Simulation summary

Task: estimate the LDA result for a (001)-oriented KS2Sb surface in C2/c (14.6 Å film).
Answer: CBM depth below vacuum 3.71 eV

Task: estimate the r2SCAN+D3(BJ) result for ordered In0.75Ga0.25Te0.375Se0.625 in Pm.
Answer: average electron effective mass 0.12 m0

Q: What does PBE give for S substituting for C in Zr2AlC MAX phase in P63/mmc (1 in 8) (remark: doubtful: it includes the strain energy of another functional's geometry)?
A: The ΔE_sub is -0.92 eV.

Q: What does PET-MAD-S 1.6+D3(BJ) (machine-learned potential) give for a two-dimensional (2D) nanosheet of GaGe2Te2Tl in R3m (1 layer)?
A: The enthalpy of formation is -0.12 eV atom⁻¹.

Q: What does HSE06@PBE give for a two-dimensional (2D) nanosheet of ordered W0.5Mo0.5SSe in Cm (2 layers) (remark: doubtful)?
A: The CBM depth below vacuum is 3.57 eV.

Task: estimate the PBE+D3 result for Bi substituting for Mg (site 1 of 2) in Mg3Zn2O5 in I4/mmm (1 in 15).
Answer: computed widest gap in the density of states around EF 1.674 eV and computed highest occupied to lowest unoccupied eigenvalue gap 0.000 eV

Q: What does HSEsol give for AlAsIn2P2 in P3m1?
A: The computed band gap Eg is 1.19 eV.

Task: estimate the SevenNet-l3i5 (machine-learned potential) result for BaCdFe2O6Sr2 in Cm.
Answer: modulus of rigidity (Hill average) 42.10 GPa, aggregate Young's modulus Y (VRH) 107.6 GPa, highest zone-center phonon frequency of the computed cell 491.2 cm-1, formation energy referenced to the C2/m phases of Sr3CdFe2O6 and Ba3CdFe2O6 8.289 meV per atom, Poisson's ratio (Hill) 0.278 and speed of sound (longitudinal, polycrystalline) 4.928 km/s